## Nb3S4Se2 (P3m1), cell parameters taken from Re3S4Se2
HSE06+D3(BJ) results
density of states N(E) averaged over approximately EF ± 0.2 eV: 0.540 states/eV per atom

## Cu2IrBa (R-3m)
HISS results
density of states N(E) averaged over approximately EF ± 0.2 eV: 0.300 states/eV per atom
Fermi velocity averaged over the Fermi surface: 6.920 10⁵ m/s

## GdPdGa (P-62m)
MVS results
density of states N(E) averaged over approximately EF ± 0.2 eV: 0.632 states/eV per atom
DOS spin polarization near EF: 1.06 %
largest local spin magnetic moment μ_spin: 6.865 μ_B

## B1 cadmium oxide, ε_biax = +0.8% in the (001) plane
r2SCAN meta-GGA results
density of states N(E) averaged over approximately EF ± 0.2 eV: 0.051 states/eV per atom
strain energy per atom: 1.029 meV per atom
direction-averaged in-plane stress σip (positive for tension): 1.695 GPa

## Sr2CoOsO6 (I4/m)
BEEF-vdW results
density of states N(E) averaged over approximately EF ± 0.2 eV: 0.910 states/eV per atom
DOS spin polarization near EF: 12.21 %
largest local spin magnetic moment μ_spin: 2.636 μ_B

## InMg5 (Amm2)
r2SCAN+SOC results
density of states N(E) averaged over approximately EF ± 0.2 eV: 0.406 states/eV per atom

## CdGaFe6 (P4/mmm)
DFT (PBEsol) results
density of states N(E) averaged over approximately EF ± 0.2 eV: 0.723 states/eV per atom
DOS spin polarization near EF: -35.86 %
largest local spin magnetic moment μ_spin: 2.548 μ_B

## NiTi3S6 (R-3)
PBEsol+SOC results
density of states N(E) averaged over approximately EF ± 0.2 eV: 0.362 states/eV per atom

## PdAgBr6 (C2/m)
r2SCAN+rVV10 results
density of states N(E) averaged over approximately EF ± 0.2 eV: 0.345 states/eV per atom

## HfH4 (C2/c), external pressure of 2 GPa
r2SCAN-L results
density of states N(E) averaged over approximately EF ± 0.2 eV: 0.046 states/eV per atom

## Ta2Au3 (I4/mmm), +2% uniaxial strain along [100]
DFT (PBEsol) results
density of states N(E) averaged over approximately EF ± 0.2 eV: 0.613 states/eV per atom
σ (uniaxial, tension positive): 3.881 GPa

## NiIrZr2Ge4 (Pm), uniaxial [001] strain of +3%, laterally clamped
DFT-LDA results
density of states N(E) averaged over approximately EF ± 0.2 eV: 0.378 states/eV per atom

## Al4PtRh3 (R-3m)
TM results
density of states N(E) averaged over approximately EF ± 0.2 eV: 0.658 states/eV per atom

## Ti2TaSiC4 (P3m1), ε_biax = -4.5% in the (10-10) plane
HSE06 hybrid DFT results
density of states N(E) averaged over approximately EF ± 0.2 eV: 0.183 states/eV per atom
strain energy per atom: 54.86 meV per atom
direction-averaged in-plane stress σip (positive for tension): -15.67 GPa

## Cd2Zn4Mo (I4/mmm)
DFT (PBEsol) results
remark: doubtful: the average over energy may be far from the value at the Fermi level itself, and can even change the other way
density of states N(E) averaged over approximately EF ± 0.2 eV: 0.703 states/eV per atom

## FeAlGe (I4mm)
AM05 results
density of states N(E) averaged over approximately EF ± 0.2 eV: 0.315 states/eV per atom
Fermi velocity averaged over the Fermi surface: 3.864 10⁵ m/s
DOS spin polarization near EF: 41.57 %
largest local spin magnetic moment μ_spin: 1.104 μ_B

## SbNiF6 (R-3), at 6 GPa
LDA (VWN) results
density of states N(E) averaged over approximately EF ± 0.2 eV: 0.328 states/eV per atom
DOS spin polarization near EF: -66.70 %
largest local spin magnetic moment μ_spin: 1.430 μ_B

## CoAgRu (Pmm2), cell parameters taken from RuIrCo
DFT (PBEsol) results
density of states N(E) averaged over approximately EF ± 0.2 eV: 1.245 states/eV per atom
DOS spin polarization near EF: -43.12 %
largest local spin magnetic moment μ_spin: 1.620 μ_B

## Al3CoAg2Mo2 (P4mm)
SCAN results
density of states N(E) averaged over approximately EF ± 0.2 eV: 0.425 states/eV per atom
DOS spin polarization near EF: -7.18 %
largest local spin magnetic moment μ_spin: 1.940 μ_B

## Ga3B2P2Sb3 (I-4m2)
SCAN results
density of states N(E) averaged over approximately EF ± 0.2 eV: 0.069 states/eV per atom

## Fe5ZrSc4 (P4/mmm), external pressure of 6 GPa
r2SCAN+rVV10 results
remark: doubtful
density of states N(E) averaged over approximately EF ± 0.2 eV: 1.105 states/eV per atom
DOS spin polarization near EF: -53.98 %
largest local spin magnetic moment μ_spin: 2.422 μ_B

## Pd2BaSb2 (C2/m), external pressure of 3 GPa
r2SCAN meta-GGA results
density of states N(E) averaged over approximately EF ± 0.2 eV: 0.392 states/eV per atom

## AlB2-type zirconium diboride (P6/mmm), -3% uniaxial deformation along [1-100]
SOGGA results
density of states N(E) averaged over approximately EF ± 0.2 eV: 0.098 states/eV per atom
strain energy per atom: 16.77 meV per atom
σ (uniaxial, tension positive): -18.11 GPa

## GaNb2 (I4/mmm)
r2SCAN meta-GGA results
density of states N(E) averaged over approximately EF ± 0.2 eV: 0.925 states/eV per atom
Fermi velocity averaged over the Fermi surface: 2.768 10⁵ m/s
Voigt–Reuss–Hill shear modulus: 66.61 GPa
Young's modulus (Voigt–Reuss–Hill average): 176.5 GPa
elastic constant C11: 242.2 GPa
elastic constant C12: 148.0 GPa

## Ti6CO2 (P-31m)
HSE06 hybrid DFT results
density of states N(E) averaged over approximately EF ± 0.2 eV: 0.523 states/eV per atom
Voigt–Reuss–Hill shear modulus: 62.96 GPa
Young's modulus (Voigt–Reuss–Hill average): 171.5 GPa
elastic constant C11: 337.7 GPa
elastic constant C12: 153.9 GPa
elastic constant C13: 129.2 GPa

## Pt5CuP (P4/mmm)
DFT-LDA results
density of states N(E) averaged over approximately EF ± 0.2 eV: 0.736 states/eV per atom

## Co4MnTi (F-43m)
DFT (PBEsol) results
density of states N(E) averaged over approximately EF ± 0.2 eV: 1.130 states/eV per atom
DOS spin polarization near EF: -42.57 %
largest local spin magnetic moment μ_spin: 3.322 μ_B

## Fe4LaCaGe4 (P4/mmm)
vdW-DF2 results
density of states N(E) averaged over approximately EF ± 0.2 eV: 0.655 states/eV per atom
DOS spin polarization near EF: 5.98 %
largest local spin magnetic moment μ_spin: 2.313 μ_B

## Zr3NbMn4 (Pmmm)
DFT (PBEsol) results
density of states N(E) averaged over approximately EF ± 0.2 eV: 1.017 states/eV per atom
DOS spin polarization near EF: -35.46 %
largest local spin magnetic moment μ_spin: 0.551 μ_B

## lanthanum manganite (Imma)
r2SCAN meta-GGA results
density of states N(E) averaged over approximately EF ± 0.2 eV: 0.105 states/eV per atom
DOS spin polarization near EF: 100 %
largest local spin magnetic moment μ_spin: 3.760 μ_B
experimental value: LaMnO3 (orthorhombic, Pnma): ordered moment 3.7 μB (for Mn, 4.2 K)

## lithium ozonide (Imm2), shear strain of +3.6% between the [010] and [100] directions
MS2 results
density of states N(E) averaged over approximately EF ± 0.2 eV: 0.192 states/eV per atom
Fermi velocity averaged over the Fermi surface: 3.475 10⁵ m/s

## Ru5Nb2 (R-3m)
HSE06 hybrid DFT results
density of states N(E) averaged over approximately EF ± 0.2 eV: 0.981 states/eV per atom